According to r2SCAN meta-GGA, Y6Mg5Sb (space group Cmmm, #65) has an absorption of a small sphere in water (400 to 700 nm) of 19 μm²/μm³ and an absorption of a small sphere in water (700 to 1350 nm) of 4.9 μm²/μm³.

At the r2SCAN meta-GGA level, Ti3CO2 (space group Fddd, #70) shows an absorption of a small sphere in water (400 to 700 nm) of 38 μm²/μm³ and an absorption of a small sphere in water (700 to 1350 nm) of 3.9 μm²/μm³.

According to r2SCAN meta-GGA, Ti3NbC (space group C2/m) has an absorption of a small sphere in water (400 to 700 nm) of 14 μm²/μm³ and an absorption of a small sphere in water (700 to 1350 nm) of 4.7 μm²/μm³.

At the r2SCAN meta-GGA level, Sc6NiPt5 (space group Cmmm, #65) shows an absorption of a small sphere in water (400 to 700 nm) of 30 μm²/μm³ and an absorption of a small sphere in water (700 to 1350 nm) of 6.3 μm²/μm³.

According to r2SCAN+rVV10, La3MgO (space group Imm2) has an absorption of a small sphere in water (400 to 700 nm) of 29 μm²/μm³ and an absorption of a small sphere in water (700 to 1350 nm) of 5.6 μm²/μm³.

According to r2SCAN meta-GGA, Y4Pd3Ga (space group Pmm2, #25) has an absorption of a small sphere in water (400 to 700 nm) of 24 μm²/μm³ and an absorption of a small sphere in water (700 to 1350 nm) of 5.9 μm²/μm³.

According to r2SCAN meta-GGA, TiCuIn (space group P63/mmc, #194) has an absorption of a small sphere in water (400 to 700 nm) of 17 μm²/μm³ and an absorption of a small sphere in water (700 to 1350 nm) of 5.2 μm²/μm³.

According to r2SCAN meta-GGA, Y3Co3Si7 (space group Amm2, #38) has an absorption of a small sphere in water (400 to 700 nm) of 15 μm²/μm³ and an absorption of a small sphere in water (700 to 1350 nm) of 5.2 μm²/μm³.